Computed values

rev-vdW-DF2 predicts that MoOF2* on Mo(110) (remark: some starts fell apart, so it may be short-lived) has a shortest adsorbate-surface Mo-Mo bond length of 2.51 Å, a nearest surface Mo distance from adsorbate F of 2.25 Å, a nearest surface Mo distance from adsorbate O of 2.09 Å, a maximum Mo-F bond length within the adsorbate of 1.98 Å and a d(Mo–O) in the adsorbate of 2.08 Å.